Q: What does PBEsol give for a Cd-for-Pd substitution in pyrite-type PdSe₂ (1 of 8 replaced)?
A: The density of states within about 0.4 eV of the Fermi level is 0.548 states/eV per atom.

Q: What does r²SCAN give for In substituting for Si in CdSiAs2 [P-4m2] (1 in 8)?
A: The density of states within about 0.4 eV of the Fermi level is 0.250 states/eV per atom.

Q: What does TM give for a Cd-for-Ga substitution (site 1 of 3) in Ca₂Au₃InGa₄ [P-4m2] (5% Cd doping)?
A: The density of states within about 0.4 eV of the Fermi level is 0.427 states/eV per atom.

Q: What does HISS give for a neutral vacant Ca site in CaCu₂Ga₃ [P6/mmm] (36 atoms per supercell)?
A: The density of states within about 0.4 eV of the Fermi level is 0.240 states/eV per atom.

Q: What does r²SCAN give for a Mg-for-Sc substitution in ScCu₅ [F-43m] (25% Mg doping)?
A: The density of states within about 0.4 eV of the Fermi level is 0.475 states/eV per atom.

Q: What does r²SCAN give for MgHf₁₂In₃ [P4/mmm]?
A: The density of states within about 0.4 eV of the Fermi level is 0.808 states/eV per atom.

Task: estimate the HSE06 result for Ir substituting for Co in Heusler NbCo2Al [Fm-3m] (1 in 16).
Answer: density of states within about 0.4 eV of the Fermi level 0.174 states/eV per atom, spin polarisation near the Fermi level 59.10 %, net spin moment of the cell 16 μB and largest spin moment on one atom 1.472 μB

Q: What does HSE06 give for a Sb-for-Sn substitution (site 1 of 3) in ordered Sn₀.₃Ge₀.₆Si₀.₁ [Cm] (1 of 9 replaced)?
A: The density of states within about 0.4 eV of the Fermi level is 0.178 states/eV per atom.